In2PAs in P3m1; LDA; lowest optical phonon at the zone centre (negative if imaginary): 43.67 cm⁻¹
ZnGe₂SnO₅ in P3m1; rVV10; shear modulus (Hill average): 13.63 GPa; Young's modulus (Hill average): 37.54 GPa; elastic constant C11: 158.8 GPa; elastic constant C12: 106.1 GPa; elastic constant C13: 20.72 GPa; elastic constant C33: 31.45 GPa
CdAsTe₃ in C2/m; PBE+D3(BJ); lattice constant a: 7.010 Å; lattice constant b: 12.19 Å; lattice constant c: 7.542 Å; density: 6.165 g/cm³; mean distance to the nearest neighbour: 2.648 Å; β of the conventional cell: 107.6 °
bismuth oxytelluride in I4/mmm; PBEsol; volume: 19.9 Å³/atom
YSn₃ in Fm-3m; PBEsol; volume: 26.6 Å³/atom
NaPt₂S₃ in R-3m; MACE-MPA-0 (machine-learned potential); bulk modulus: 41 GPa
BaSrZrSnO₆ in F-43m, (001)-plane biaxial strain: +1.6%, cell clamped out of plane; PBEsol; mean distance to the nearest neighbour: 2.244 Å; shortest distance from O to its first shell of neighbours: 2.051 Å; longest distance from O to its first shell of neighbours: 2.097 Å
potassium niobate in P4mm; PBE; lattice constant a: 3.994 Å; density: 4.453 g/cm³; mean distance to the nearest neighbour: 2.099 Å [lab value: a = 3.996, c = 4.063 Å (tetragonal perovskite, powder neutron diffraction); KNbO3 (Amm2): density 4.64 g/cm³ (298 K)]
D022 NbPd₃, (100) plane strained biaxially by +0.8%; PET-OMat-S (machine-learned potential); energy relative to the unstrained cell: 1.218 meV/atom; mean in-plane stress, positive in tension: 1.607 GPa
CrTi₂TaC₄ in Cmmm, under uniaxial strain of +1% in the [001] direction; PBE; lattice constant a: 6.065 Å; lattice constant b: 8.621 Å; lattice constant c: 3.104 Å; density: 7.710 g/cm³; mean distance to the nearest neighbour: 2.142 Å; shortest distance from Cr to its first shell of neighbours: 2.123 Å
h-boron nitride in P6₃/mmc, under uniaxial strain of -1.6% in the [11-20] direction; GFN1-xTB (tight binding) (remark: doubtful); hole mass (harmonic mean over directions): 1.238 m_e
La₂SSe₂ in P-6m2; MACE-MPA-0 (machine-learned potential); bulk modulus: 49 GPa
Ti6GaAs in P-6m2; SevenNet-l3i5 (machine-learned potential); elastic constant C44: 34.36 GPa
W2MoReS8 in P-6m2, +3% shear strain between [1-100] and [0001]; PBE+D3(BJ); density of states within about 0.4 eV of the Fermi level: 0.255 states/eV per atom; energy relative to the unstrained cell: 1.121 meV/atom; shear stress: 0.666 GPa
GeBiSb3Te7 in P3m1, -0.75% biaxial strain in the (0001) plane; r2SCAN+rVV10; energy relative to the unstrained cell: 0.920 meV/atom; mean in-plane stress, positive in tension: -0.605 GPa
GaB3N2P2 in Cm, +2% biaxial strain in the (001) plane; PBE+D3(BJ); density of states within about 0.4 eV of the Fermi level: 0.098 states/eV per atom; mean in-plane stress, positive in tension: 5.941 GPa
Zn3SSe2 in Imm2; PBEsol; formation energy: -0.71 eV/atom
Ti₄GaC₂Bi in P-6m2, under uniaxial strain of +0.75% in the [0001] direction; PBE; mean transverse strain: -0.120 %
PbGe₃Si₂N₈ in Pm, under uniaxial strain of -3.6% in the [010] direction; PET-MAD-S 1.6 (machine-learned potential); volume: 12.2 Å³/atom
NdLa in R-3m, -0.75% biaxial strain in the (0001) plane; MACE-MPA-0 (machine-learned potential); energy relative to the unstrained cell: 0.877 meV/atom; mean in-plane stress, positive in tension: -0.523 GPa
lanthanum oxide in P6/mmm, P321 starting geometry; PBE (remark: doubtful: it includes the strain energy of another functional's geometry); energy relative to the P-3m1 structure: 207.7 meV/atom
aluminum arsenide; GW (G₀W₀@PBE); calculated band gap: 2.12 eV [lab value: band gap 2.2 eV (298 K)]
SnO2 in P6222; HSE06; calculated smallest direct gap: 3.545 eV [lab value: SnO2 (P42/mnm): band gap 3.6 eV (n-type)]
ZrTiV2Co4Si4 in Pm, -2% biaxial strain in the (001) plane; PET-OMat-S (machine-learned potential); volume: 12.7 Å³/atom
ZrTaSi₂ in Pmm2, in the unit cell of TiTaSi₂; SCAN; density of states within about 0.2 eV of the Fermi level: 0.453 states/eV per atom; mean Fermi velocity: 6.282 10⁵ m/s
PtPd₂NiSi₂ in P-4m2, (100)-plane biaxial strain: +1.5%, cell clamped out of plane; r2SCAN; density of states within about 0.2 eV of the Fermi level: 0.518 states/eV per atom
Sc₂Ti₅Ni₂₁ in P-3m1; PBE; formation energy: -0.46 eV/atom
Hf₂ZrGeO₈ in P-4m2; SCAN; calculated smallest direct gap: 1.324 eV
Co₂PdPtNi₂ in P3m1, under uniaxial strain of +1.6% in the [0001] direction; EAM (force field); energy relative to the unstrained cell: 2.016 meV/atom; uniaxial stress, positive in tension: 3.261 GPa
LiZnB₂ in P-6m2; SevenNet-l3i5 (machine-learned potential); volume: 10.3 Å³/atom
InGa₃Se₃S in P3m1, pressure: 3 GPa; PBEsol+D3(BJ); volume: 22.0 Å³/atom
CdZnSSe in Pmm2, +2% biaxial strain in the (010) plane, other dimensions held; PBE; mean distance to the nearest neighbour: 2.498 Å; shortest distance from Se to its first shell of neighbours: 2.512 Å; longest distance from Se to its first shell of neighbours: 2.689 Å